First-principles data

Within PBEsol, the (101) surface of CuSO4 (space group P-42c) (11.8 Å film) (remark: doubtful) is found to have a net spin moment of 0.1 μB/atom.
A (100) slab of BaSr2RhO5 (space group #71) (5.7 Å thin film) was studied in r2SCAN, where its net spin moment equals 0.2 μB/atom.
Within PBEsol, a (100) slab of Co2NiB (space group #82) (8.4 Å thin film) is found to have a net spin moment of 0.7 μB/atom.
Within r2SCAN, a (110) slab of Hf3TaMn4 (space group #123) (10.9 Å thin film) is found to have a net spin moment of 0.7 μB/atom.
Within PBEsol, a (110) slab of HfMnIr2 (space group #225) (8.9 Å thin film) is found to have a net spin moment of 1.0 μB/atom.
Within vdW-DF2, Co6PdPtNi (space group #8) is found to have a net spin moment of 1.2 μB/atom.
KCrS2 (space group #164) was studied in SCAN, where its net spin moment equals 0.8 μB/atom.
A (110) slab of MoMn2Ga (space group #225) (4.1 Å thin film) was studied in r2SCAN+SOC (remark: doubtful), where its net spin moment equals 1.5 μB/atom.
A (001) slab of UPO4Cl (space group #63) (3.5 Å thin film) was studied in MS-PBEl, where its net spin moment equals 0.3 μB/atom.
Within r2SCAN, FePd2Mn3Ni9 (space group #44) is found to have a net spin moment of 1.4 μB/atom.
Tl2VCl3F3 (space group #42) was studied in r2SCAN, where its net spin moment equals 0.1 μB/atom.
A (100) slab of Cs2RbMnO4 (space group #44) (6.3 Å thin film) was studied in r2SCAN+rVV10, where its net spin moment equals 0.2 μB/atom.
A (001) slab of Fe4B3 (space group #15) (11.1 Å thin film) was studied in LDA, where its net spin moment equals 1.0 μB/atom.
Within HISS, a (110) slab of Fe3CoPt4 (space group #123) (7.6 Å thin film) (remark: doubtful: the cells may be in different spin or electronic states, so their differences needn't come from the stated change) is found to have a net spin moment of 1.8 μB/atom.
The (100) surface of Co2PtNi4 (space group Imm2) (5.1 Å film) was studied in WC, where its net spin moment equals 1.0 μB/atom.
A (0001) film of Fe2Co2Ge (ca. 12 Å thick, in the ordered crystal's own setting) was studied in PBEsol+SOC, where its net spin moment equals 1.5 μB/atom.
Within PBEsol+SOC, the (010) surface of CeNbO4 (space group C2/c) (5.6 Å film) is found to have a net spin moment of 0.2 μB/atom.
Within optB88-vdW, MoGaO4 (space group #109) is found to have a net spin moment of 0.1 μB/atom.
A (110) slab of Pt5Ni4Cu (space group #123) (5.7 Å thin film) was studied in HSE06, where its net spin moment equals 0.7 μB/atom.
Within r2SCAN, Fe2Co5Ge (space group #55) (remark: doubtful: it relaxed to a cell whose proportions differ from the given one's by over 8%) is found to have a net spin moment of 1.7 μB/atom.
A (001) slab of MnCo5Ga6 (space group #71) (18.0 Å thin film) was studied in PBEsol, where its net spin moment equals 0.2 μB/atom.
Within HSE06, a (100) slab of EuOBr (space group #129) (9.9 Å thin film) is found to have a net spin moment of 2.0 μB/atom.
Within HSEsol, the (110) surface of Zr2TiAl (space group Fm-3m) (7.2 Å film) is found to have a net spin moment of 0.8 μB/atom.
A (101) slab of Zr3RuFe2 (space group #123) (6.0 Å thin film) was studied in PBEsol, where its net spin moment equals 0.3 μB/atom.
A (10-10) slab of Sc2Fe3Cu (space group #194) (12.5 Å thin film) was studied in r2SCAN+rVV10, where its net spin moment equals 1.0 μB/atom.
Within N12, La6IrRhO14 (space group #12) is found to have a net spin moment of 0.0 μB/atom.
Cr3Fe (space group #166) was studied in MS1, where its net spin moment equals 0.5 μB/atom.
Within r2SCAN, Mn3Pd7 (space group #12) (remark: not the ground state) is found to have a net spin moment of 1.4 μB/atom.
Within PBEsol, a (110) slab of Fe5Pt3PdNi (space group #99) (3.8 Å thin film) is found to have a net spin moment of 1.8 μB/atom.
A (110) slab of MnFe3 (space group #123) (7.8 Å thin film) was studied in PBEsol, where its net spin moment equals 2.0 μB/atom.
A (100) slab of Fe6Ga2Al (space group #12) (7.9 Å thin film) was studied in HSE06 (remark: doubtful: the cells may differ in a second way, such as a distortion that only some of them made, so their differences needn't come from the stated change), where its net spin moment equals 1.8 μB/atom.
Within r2SCAN+rVV10, a (100) slab of K3NiO2 (space group #136) (9.0 Å thin film) is found to have a net spin moment of 0.2 μB/atom.